* alpha-niobium dioxide (No. 88): optPBE-vdW effective mass of electrons 3.44 m_0; vs observed: electron mass = 13 m_e
* CuNCO (No. 8), under uniaxial strain of +3.6% in the [010] direction, other dimensions fixed: DFT (r2SCAN) effective mass of electrons 1.32 m_0
* CH2ClI (No. 33), +1% equibiaxial strain in (001), other strain components zero: HSE06+D3(BJ) effective mass of electrons 1.33 m_0
* CdTe (cadmium telluride) (No. 166): rev-vdW-DF2 effective mass of electrons 0.12 m_0; vs observed: CdTe (zincblende, F-43m): electron mass = 0.11 m_e (300 K)
* GdVO4 (I41/amd), +0.5% uniaxial strain along [110]: DFT (r2SCAN) effective mass of electrons 1.09 m_0
* Si2HCl5 (No. 14), uniaxial strain ε = +1.2% along [001]: DFT (LDA) effective mass of electrons 2.37 m_0
* Ge3Si (C2/m), +1.5% uniaxial strain along [100]: DFT-PBEsol (remark: doubtful: the gap is so narrow that the bands may be inverted) effective mass of electrons 0.11 m_0
* BaTiO3 (I4/m): DFT (r2SCAN) (remark: doubtful) effective mass of electrons 3.77 m_0; vs observed: BaTiO3 (P4mm): electron mass = 6.5 m_e
* C5H6N2O4 (P-1): r2SCAN+D3(BJ)-ATM (remark: doubtful) effective mass of electrons 3.02 m_0
* HfSi2O6 (No. 21): DFT-PBEsol effective mass of electrons 0.57 m_0
* In2AlP2As (No. 8), same cell size and shape as In2GaP2As: DFT-PBEsol effective mass of electrons 0.08 m_0
* HfZrSiO6 (I4mm), on the lattice of HfZrTiO6: MS-B86bl effective mass of electrons 0.26 m_0
* Rb2HgSe2 (C2/m), on the lattice of Cs2HgSe2: optPBE-vdW (remark: doubtful: a control may not isolate what it is meant to, or may not be quite as described) effective mass of electrons 0.35 m_0
* ordered PbZr0.5Ti0.5N2 (No. 99): r2SCAN+rVV10 (remark: doubtful) effective mass of electrons 0.39 m_0
* SrPbSn2O6 (No. 121): DFT-PBEsol effective mass of electrons 0.43 m_0
* CO2 (carbon dioxide) (No. 60): rMS-RPBEl effective mass of electrons 0.75 m_0
* KRhSe2 (R-3m), +2% uniaxial strain along [0001], other dimensions held: DFT-PBEsol effective mass of electrons 0.28 m_0
* Sb4TeSe3Cl4 (No. 156), -2.4% equibiaxial strain in (0001), other strain components zero: rVV10 effective mass of electrons 0.20 m_0
* C5H4N2O2 (P21/m), -1% uniaxial strain along [010]: r2SCAN+D3(BJ)-ATM (remark: doubtful) effective mass of electrons 3.05 m_0
* La4SnPbO10 (P2/m): DFT-PBEsol effective mass of electrons 0.39 m_0
* LiSr2AuO4 (No. 123): mBJ effective mass of electrons 1.31 m_0
* COTe (R3m), at 2 GPa: optB88-vdW effective mass of electrons 0.82 m_0
* Rb3SbF6 (No. 146), -2% (0001) biaxial strain: DFT-PBEsol effective mass of electrons 1.76 m_0
* NaGaSe2 (No. 72), same cell size and shape as AgGaSe2: DFT (LDA) effective mass of electrons 0.33 m_0
* Pb2Sc2O5 (No. 123): DFT (r2SCAN) effective mass of electrons 0.28 m_0
* half-Heusler TiPtGe: DFT (r2SCAN) effective mass of electrons 0.57 m_0
* Ag2CO3 (P21/m), +1.5% uniaxial strain along [100]: DFT-PBEsol effective mass of electrons 0.78 m_0
* Cd3Be5S4Se4 (No. 156), under 12 GPa pressure: hybrid DFT (HSE06) effective mass of electrons 0.36 m_0
* Mg2BeCd3Te6 (No. 156), -1.5% equibiaxial strain in (0001), other strain components zero: mBJ effective mass of electrons 0.20 m_0
* Cs2TeAt6 (No. 87), same cell size and shape as Rb2TeAt6: DFT (r2SCAN) effective mass of electrons 0.28 m_0
* ordered Cd2Sn0.5Si0.5O4 (No. 10), under 6 GPa pressure: LAK effective mass of electrons 0.21 m_0
* ScInS2 (No. 160): DFT (r2SCAN) effective mass of electrons 0.36 m_0